revPBE run on AlCu intermetallic (R-3m, no. 166), (10-10)-oriented surface, 6.4 Å thick finished: density of states within about 0.2 eV of the Fermi energy = 0.315 states/eV per atom
PET-MAD-S 1.6 (machine-learned potential) run on Ti4TeS3 (P-6m2) finished: elastic constant C44 = 122.8 GPa, Poisson's ratio ν_H in the Hill approximation = 0.264
RPBE run on LiAg2 intermetallic (P-3m1, no. 164), (0001)-oriented surface, 20.5 Å thick finished: surface formation energy = 0.4 J/m^2
MACE-MPA-0+D3(BJ) (machine-learned potential) run on BiSbSeTe2 (C2/m, no. 12), 2D slab, 2L finished: cleaving energy = 0.4 J/m^2
DFT-PBEsol run on Hf2ZrTa3N6 (P3m1) finished: bulk elastic modulus = 314 GPa
GFN1-xTB (tight binding) run on B3N2P (P3m1, no. 156), S incorporated on the N sublattice (SN) (site 2 of 2), 1 out of 8 finished: density of states within about 0.4 eV of the Fermi energy = 0.117 states/eV per atom
PBE+D3(BJ) run on Ga6SSe3Te2, 2D slab finished: calculated maximum bandgap in the neighbourhood of the Fermi energy = 1.989 eV, calculated gap between the highest occupied and lowest unoccupied levels = 1.989 eV
HSE03 run on (001) monoclinic hafnium oxide surface, 7.8 Å thick (remark: doubtful: the cells may differ in a second way, such as a distortion that only some of them made, so their differences needn't come from the stated change) finished: E_vac − E_VBM = 8.1 eV